Formula	Method	Remark	Adsorption energy E_ads (negative = bound) [eV]	Formation energy w.r.t. CH4(g) + NH3(g) + SiH4(g) + H2(g) [eV]
surface-bound SiH3N(CH3)2 on IrSi (011) in the b < a < c axis setting, Si-terminated	r2SCAN+rVV10//rev-vdW-DF2	the same calculation in rev-vdW-DF2 missed its lab check; a pose with a barely broken bond is lower; some starts fell apart, so it may be short-lived	-1.75	0.11